Computed values

Er2AlSi3 (No. 62) by r²SCAN => bulk elastic modulus 86 GPa
Sb2Se3(100) (Pnma)/PbI2(0001) (P6_3mc) [4H polytype] stack by r2SCAN+rVV10 => interfacial work of separation 0.171 J m-2, shortest interatomic distance across the interface 3.81 Å, interface dipole potential 0.0578 eV
F-43m ZnS(110) on P-4m2 HgCdTe2(100) [zincblende (110)] by r2SCAN+rVV10 => interfacial work of separation 0.260 J m-2, shortest interatomic distance across the interface 2.64 Å, interface dipole potential 0.410 eV
Sr2NBr(0001) (R-3m)/MoSe2(0001) (P6_3/mmc) stack by r2SCAN+rVV10 => interfacial work of separation 0.173 J m-2, shortest interatomic distance across the interface 3.59 Å, interface dipole potential -0.101 eV
CuAu(101) coating on KBr(001) by r2SCAN+rVV10 (remark: this method failed a lab check: a work of adhesion's change between two substrates) => interfacial work of separation 0.480 J m-2, interfacial work of adhesion (bounded above by 2γ of the metal) 0.475 J m-2, wetting angle 131 degrees
Ba2HfS4(001) (I4/mmm)/MoSe2(0001) (P6_3/mmc) by r2SCAN+rVV10 with HSE06 band edges => valence band lineup (film measured from the substrate) 0.533 eV, conduction band lineup (film measured from the substrate) 0.754 eV
bilayer 1T-TaS2 by r2SCAN+rVV10 (remark: this method failed a lab check: work of separation) => work of adhesion 0.352 J m-2
Mn2Au(103) (I4/mmm)/MgSe2(100) (Pa-3) interface, coincidence cell 2 by r2SCAN+rVV10 with HSE06 band edges (remark: this method failed a lab check: a barrier's change between two metals on one substrate) => n-type SBH 2.37 eV, p-type SBH 0.290 eV
P63/mmc Cr2AlC(0001) on I41/a HfGeO4(001), fit 2 by r2SCAN+rVV10 => shortest interatomic distance across the interface 1.96 Å, interface dipole potential 0.154 eV
P-4m2 Si3Ge(112) [diamond structure (110)] on F-43m BeTe(110) by r2SCAN+rVV10 with HSE06 band edges => valence band lineup (film measured from the substrate) 0.571 eV, conduction band lineup (film measured from the substrate) -0.988 eV
Mg2ZrIn3 (No. 65), partner: MgO(001), face: (1 3 1) by r²SCAN => r2SCAN-calculated adhesion work W_adh at the interface with MgO(001) 0.30 J m-2, r2SCAN wetting ratio W_a/W_c on MgO(001) substrates 0.18, interfacial energy γ with the (001) surface of MgO calculated using the r2SCAN functional 1.66 J m-2
BaH2(001) (Pnma)/SnO2(110) (P4_2/mnm) stack by r2SCAN+rVV10 => interfacial work of separation 1.58 J m-2, shortest interatomic distance across the interface 1.79 Å, interface dipole potential -2.87 eV
junction between MgTe0.6875S0.3125 and Mg0.6875Zn0.3125Te on a (001) MgTe0.6875S0.3125 substrate by HSE06+SOC => conduction band lineup (second layer measured from the first layer) 0.0608 eV, valence band lineup (first layer measured from the second layer) -0.275 eV, theoretical band gap E_g of the first layer 2.74 eV, theoretical band gap E_g of the second layer 2.53 eV
ScNi2(111) (Fd-3m)/ZnTe(110) (F-43m) interface by r2SCAN+rVV10 with HSE06 band edges (remark: this method failed a lab check: a barrier's change between two metals on one substrate) => n-type SBH 0.679 eV, p-type SBH 1.36 eV
KBiF4 (No. 123) by r²SCAN => D_calc 5.48 g/cm3, energy relative to competing phases 23 meV atom⁻¹, cohesive energy 3.88 eV atom⁻¹
P21/c ZnAs2(100) on Pnma Sr2Ge(001) by r2SCAN+rVV10 => interfacial work of separation 0.970 J m-2, shortest interatomic distance across the interface 2.43 Å, interface dipole potential 1.49 eV